DFT results

Task: estimate the GW (G₀W₀@HSE06) result for monoclinic Sr4O2SBr2 [No. 12].
Answer: calculated direct gap Eg,dir 4.280 eV